First-principles data

monoclinic intermetallic Co$_4$Cu$_5$Ni (space group P2/m) (cell parameters taken from Co$_4$Pt$_5$Ni) was studied in DFT (PBEsol), where its net moment equals 0.74 μB per atom.
monoclinic intermetallic Ni$_5$Co$_2$Cu$_4$ (space group Cm) was studied in r2SCAN meta-GGA, where its net moment equals 0.61 μB per atom.